DFT results

## Zn2GeS4 (space group I-42m)
r²SCAN, without spin-orbit coupling, over all directions results
mean electron effective mass: 0.32 m_e